{"formula": "Co₂FeW", "sg": "#123", "case": "Mn substitutional on Fe, 1 in 8", "xc": "DFT (r2SCAN)", "density of states within about 0.4 eV of the Fermi energy [states/eV per atom]": 0.569, "near-EF spin polarization [%]": -18.69, "M_tot per cell [μB]": 16.37, "maximum atom-resolved spin moment [μB]": 2.314}
{"formula": "Ni₃PtSi₂", "sg": "#99", "xc": "r²SCAN+SOC", "density of states within about 0.4 eV of the Fermi energy [states/eV per atom]": 0.232}
{"formula": "V-phase AlSc₂Si₂", "xc": "DFT (PBEsol)", "density of states within about 0.4 eV of the Fermi energy [states/eV per atom]": 0.380, "G_VRH [GPa]": 79.52, "E_VRH [GPa]": 191.7, "elastic stiffness coefficient c11 [GPa]": 194.6, "elastic stiffness coefficient c12 [GPa]": 72.46, "elastic stiffness coefficient c13 [GPa]": 66.26}
{"formula": "V₃P", "sg": "#82", "case": "neutral C interstitial, 32-atom cell", "xc": "HSEsol", "density of states within about 0.4 eV of the Fermi energy [states/eV per atom]": 0.501}